| formula | space group | case | method | strain energy [meV/atom] | uniaxial stress (+ tensile, − compressive) [GPa] |
|---|---|---|---|---|---|
| Ge12PbSn3 | P3m1, #156 | -0.5% uniaxial strain along [11-20] | PET-OMat-S (machine-learned potential) | 0.196 | -0.413 |
| La6GeTe3S2 | C2/m | +1.2% uniaxial strain along [010] | PET-OMat-S (machine-learned potential) | 0.732 | 0.652 |